With r2SCAN+rVV10 with HSE06 band edges, we obtain for tin selenide (100) [Pnma] on B3 beryllium telluride (110) a valence band offset of the film with respect to the substrate of 0.836 eV and a conduction band offset of the film with respect to the substrate of -0.565 eV.

Calculations on monoclinic alumina(100) on titanium dioxide (100) [P4₂/mnm] with r2SCAN+rVV10 with HSE06 band edges yield a valence band offset of the film with respect to the substrate of -0.0346 eV and a conduction band offset of the film with respect to the substrate of 3.23 eV.